Calculated properties

Formula & Space group & measured & Functional & Bulk modulus [GPa] \\
\hline
lead chloride (PbCl$_2$) & Fm$\bar{3}$m & PbCl2 (orthorhombic, Pnma): bulk modulus = 28.94 GPa (single crystal, 298 K, adiabatic, Hill average from single-crystal elastic constants, Brillouin scattering) & DFT (PBEsol) & 43 \\